First-principles data

At the r²SCAN level, YCo3ZnB (P6/mmm) shows a μ_0M_s of 0.34 T and a spin polarization at the Fermi level of -43 %.